{"compound": "Pt₂Ge", "space_group": "P6₃/mmc", "system": "at 6 gigapascals", "method": "PET-OMAD-S (machine-learned potential)", "cell volume per atom [A^3/atom]": 14.7}